{"compound": "amorphous Ni3Si", "system": "melt-quenched, begun with parallel moments", "method": "LDA on PBEsol geometries", "remark": "one sample is partly crystalline; a learned potential made the glass", "mean local moment magnitude [μ_B]": 0.00, "largest atomic moment (magnitude) [μ_B]": 0.00}
{"compound": "zinc blende GaAs", "space_group": "F-43m", "system": "Mo_Ga center, total spin moment of 2 μB in the +1 charge state and 1 μB in the 0 charge state", "method": "HISS", "remark": "the spin is unsure; such values missed their lab check", "relaxation energy in charge state +1, from the equilibrium geometry of charge state 0 [eV]": 0.08, "dimensionless Huang–Rhys coupling constant S for the defect relaxing in charge state +1 from its charge 0 geometry": 3.5, "effective vibrational energy ħΩ of the charge +1 state along the +1/0 configuration coordinate [meV]": 21, "relaxation energy in charge state 0, from the equilibrium geometry of charge state +1 [eV]": 0.08, "dimensionless Huang–Rhys coupling constant S for the defect relaxing in charge state 0 from its charge +1 geometry": 3.5, "effective vibrational energy ħΩ of the charge 0 state along the +1/0 configuration coordinate [meV]": 21}
{"compound": "atomic sulfur adsorbed on the scandium-terminated (010) surface of ScSi", "system": "b > a > c, S at 1.7 atoms nm⁻², global-minimum site", "method": "rev-vdW-DF2", "S local vibrational mode (LVM) frequency, lowest of three, host frozen [1/cm]": 93, "S local vibrational mode (LVM) frequency, middle of three, host frozen [1/cm]": 96, "ν_max(S) (highest of 3 modes, fixed host) [1/cm]": 300}
{"compound": "α-cristobalite SiO2(101) with 4.9 single silanols per nm²", "system": "reaction O-Sb(NMe2)2* + H2O → O-Sb(NMe2)(OH)* + HNMe2 (co-reactant's ligand exchange; following O-H* + Sb(NMe2)3 → O-Sb(NMe2)2* + HNMe2; the grafted Sb is bonded to one O of the surface), 1.63 nm² cell", "method": "ωB97M-V//r2SCAN+rVV10", "remark": "not checked against measurements", "energy of adsorption before reaction, with negative values for bound states [eV]": -0.64}